CdSiN₂ (I-42d, #122), -1.2% biaxial strain in the (001) plane | optB88-vdW | strain energy 2.342 meV per atom | mean in-plane stress (negative in compression) -2.607 GPa
rock-salt TaC (Fm-3m), +1.6% biaxial strain in the (110) plane | PET-OMat-S (machine-learned potential) | strain energy 10.03 meV per atom | mean in-plane stress (negative in compression) 8.755 GPa